Computed values

Formula  Symmetry  Theory  Result
triclinic FeO₆TeZn₂  No. 1  r2SCAN+U  occupation n_3d per Zn atom 9.9; Zn 3d-band center vs. VBM (occupied states) -5.80 eV; occupation n_3d per Fe atom 6.2; Fe 3d-band center vs. VBM (occupied states) -3.35 eV; occupation n_5s per Te atom 0.7; Te 5s-band center vs. VBM (occupied states) -11.28 eV
orthorhombic BaGa₃LaO₇  No. 35  DFT (r2SCAN)  occupation n_4s per Ga atom 0.5; Ga 4s-band center vs. VBM (occupied states) -4.87 eV; occupation n_4p per Ga atom 0.8; Ga 4p-band center vs. VBM (occupied states) -2.74 eV; occupation n_2p per O atom 5.0; O 2p-band center vs. VBM (occupied states) -1.56 eV
monoclinic CeCu₂Li₂S₄  No. 12  DFT (r2SCAN)  occupation n_5d per Ce atom 2.3; occupation n_4f per Ce atom 1.0; Ce 4f-band center vs. VBM (occupied states) -1.23 eV; occupation n_3d per Cu atom 9.7; Cu 3d-band center vs. VBM (occupied states) -2.15 eV; occupation n_3p per S atom 4.8
orthorhombic AgRb₂Sb  No. 63  r2SCAN+rVV10  occupation n_5p per Sb atom 4.5; Sb 5p-band center vs. VBM (occupied states) -0.82 eV
trigonal C₃N₃Si₂Ti₈  No. 164  DFT (r2SCAN)  occupation n_2p per N atom 4.2; DOS-weighted average of E − E_F over occupied N 2p states -5.65 eV
monoclinic Bi₃Pd₈Te  No. 8  DFT (r2SCAN)  occupation n_5s per Te atom 1.7; DOS-weighted average of E − E_F over occupied Te 5s states -12.59 eV; occupation n_5p per Te atom 4.0; DOS-weighted average of E − E_F over occupied Te 5p states -4.64 eV
monoclinic FePd₃Pt₄  No. 12  DFT (r2SCAN)  occupation n_3d per Fe atom 6.4; DOS-weighted average of E − E_F over occupied Fe 3d states -3.87 eV; occupation n_4d per Pd atom 9.3; DOS-weighted average of E − E_F over occupied Pd 4d states -2.80 eV; occupation n_5d per Pt atom 9.0; DOS-weighted average of E − E_F over occupied Pt 5d states -3.43 eV
monoclinic C₄HfNb₅  No. 12  DFT (r2SCAN)  occupation n_5d per Hf atom 2.9; occupation n_4d per Nb atom 4.0; DOS-weighted average of E − E_F over occupied Nb 4d states -2.85 eV; occupation n_2p per C atom 3.2; DOS-weighted average of E − E_F over occupied C 2p states -4.10 eV